r2SCAN meta-GGA gives La3ScSe4O4 in C2 a calculated band gap of 0.8 eV.
SCAN predicts that Al3PAs2 in P3m1 (+2.4% (0001) biaxial strain) has a calculated band gap of 1.7 eV.
HSE06 hybrid DFT predicts that Pb3CdSe2Te2 in R3m (on the lattice of Hg3CdSe2Te2) has a calculated band gap of 0.4 eV.
HSE06 hybrid DFT gives W3SSe5 in P3m1 a calculated band gap of 0.0 eV.